Simulation summary

CH3C(C)CCH2* → CH3CC* + CH2C* on Ru/Si-terminated RuSi(110) with the CsCl structure was studied in optB88-vdW//rev-vdW-DF2 (remark: not checked against measurements), where its reaction energy (each species adsorbed separately) equals 0.50 eV. the reaction Rh(EtCp)(chd)* + O* → Rh(cyclo[CH2CHCHCHCHCH])(EtCp)* + OH* on Rh(111) (chd: 1,3-cyclohexadiene) was studied in rev-vdW-DF2 (remark: this method puts whole depositions too far uphill), where its reaction energy (each species adsorbed separately) equals -1.97 eV. The etch step *MoF3 + *F → MoF4(g) (the Mo is an adatom, and takes F from the terrace) on Mo(110) at a terrace loading of 8.0 F/nm² (1.12 nm² supercell) was studied in RPBE//r2SCAN+rVV10 (remark: not checked against measurements), where its reaction energy (to the adsorbed products, before desorption) equals -0.32 eV. Within HSE06-D3(BJ)//r2SCAN+rVV10, the reaction RuCp2 → Ru(C5H5)* + C5H5* (with further changes of bonds, opening one of the surface's Si-Si bonds; RuCp2 = bis(cyclopentadienyl)ruthenium) on H-passivated Si(100)-2×1 with each dimer atom bonded to one H (surface cell area 1.18 nm²) (remark: not checked against measurements; other bonds change too) is found to have a reaction energy (from the separated reactants to the adsorbed products) of 1.73 eV. Within r2SCAN+rVV10//rev-vdW-DF2, the reaction CH2CCH* → CH2C* + CH* on Si/Ti-terminated C54-TiSi2(131) (axes a < b < c) (remark: not checked against measurements) is found to have a reaction energy (each species adsorbed separately) of -0.07 eV. Within HSE06-D3(BJ)//r2SCAN+rVV10, the reaction hexyne → C6H10(CH3)* (in which the surface's Si-C bond parts, with what it took from the surface in brackets; hexyne = 3-hexyne) on methylated amorphous SiO2 with 2.8 Si-CH3/nm² and 1.4 OH/nm² (model of SiOCH) (surface cell area 1.45 nm²) (remark: not checked against measurements; one patch of a glass that a learned potential made; the slab may have a lower form) is found to have a reaction energy (from the separated reactants to the adsorbed products) of -0.56 eV. Within optB88-vdW//rev-vdW-DF2, the NO(a) → N(a) + O(a) dissociation step on the Si-terminated CoSi2(111) facet (remark: not checked against measurements; the surface itself rearranges) is found to have a reaction energy (each species adsorbed separately) of -1.45 eV. The etch step (*N)2SiF2 + CF4(g) → (*N)SiF3 + *N(CF3) (CF4 breaking the Si-N back bond; once the site has reacted with 1 HF) on Si3N4 (amorphous, surface F: 4.3 nm⁻², surface NH: 4.3 nm⁻²) (reacting Si: initial d(Si-F) = 1.58, 1.58 Å, d(Si-N) = 1.72, 1.74 Å, 1.72 Å bond broken, 1.16 nm² supercell) was studied in rev-vdW-DF2//r2SCAN+rVV10 (remark: not checked against measurements; its edge-sharing tetrahedra may be unusually reactive; one patch of a glass that a learned potential made; one site of one small amorphous model; the surface is metastable, as it has a lower form), where its reaction energy (from the separated reactants to the product) equals -0.77 eV. Within HSE06-D3(BJ)//r2SCAN+rVV10, the reaction pyridine → C5H5N(H)* (in which the surface's O-H bond parts, with what it took from the surface in brackets) on a-Ta2O5 with an OH site density of 4.7 sites/nm² (surface cell area 1.27 nm²) (remark: not checked against measurements; one patch of a glass that a learned potential made; the product isn't quite the equation's; the slab has a lower form) is found to have a reaction energy (from the separated reactants to the adsorbed products) of -1.30 eV. Within RPBE//rev-vdW-DF2, the loss of one H atom from adsorbed CH2C(CH)OH to the Ru(10-11) surface, leaving CH2C(CH)O* and H* (remark: not checked against measurements) is found to have a reaction energy (each species adsorbed separately) of -0.30 eV. the reaction CH2CHCH* + O* → CHCHCH* + OH* on Ni(111) was studied in r2SCAN+rVV10//rev-vdW-DF2 (remark: not checked against measurements), where its reaction energy (each species adsorbed separately) equals -0.03 eV. the surface reaction NH2(ads) + O(ads) → NH(ads) + OH(ads) on Ir(111) was studied in optB88-vdW//rev-vdW-DF2 (remark: not checked against measurements), where its reaction energy (each species adsorbed separately) equals 0.06 eV.